First-principles data

- CGe₆Si₅Sn₂ (space group P1): HSE06 calculated maximum bandgap in the neighbourhood of the Fermi energy 0.909 eV, calculated electronic gap between occupied and empty levels 0.909 eV
- Al₅As₃InN₃ (space group Cm), Ge_As center (site 2 of 3), 1 in 9: r2SCAN length of lattice vector a 13.03 Å, lattice parameter b 3.646 Å, c lattice constant 8.705 Å, avg. dopant–NN distance (4 neighbors) 2.425 Å, ΔV_atom/V_atom -0.232 %
- C₃N₂Zr₅ (space group R3̄m), neutral Hᵢ center, 40-atom cell: OFR2 mean density of states in a window of roughly ±0.4 eV centred on E_F 0.239 states/eV per atom
- DyNi2Si2 (space group I4/mmm): HSE06 calculated band gap E_g 0.0 eV